## Rb$_2$AgLuCl$_6$ (space group Fm$\bar{3}$m, cubic)
r2SCAN+rVV10 results
distance to the next valence band: 0.00 eV

## Sr$_2$Pt$_3$InGa$_4$ (space group P$\bar{4}$m2, tetragonal)
r²SCAN results
shear modulus: 27.8 GPa
Young's modulus: 75.7 GPa
Poisson ratio: 0.36
density: 9.29 g/cm³
hydrostatic bulk modulus: 91.5 GPa
universal anisotropy index: 0.33

## Ca2RhPt3Al4 (space group P-4m2)
r²SCAN results
mean Bader charge (Ca): 1.45 e
mean Bader charge (Rh): -1.64 e
mean Bader charge (Pt): -2.90 e
mean Bader charge (Al): 1.86 e

## TaNb6Rh (space group Amm2)
r²SCAN results
remark: metallic, and in good metals electrons carry most of the heat
bulk over shear modulus: 2.78
longitudinal sound speed: 5.37 km/s
transverse sound speed: 2.65 km/s
mean sound speed: 2.97 km/s
Debye temperature: 342 K
minimum lattice thermal conductivity: 0.88 W/(m K)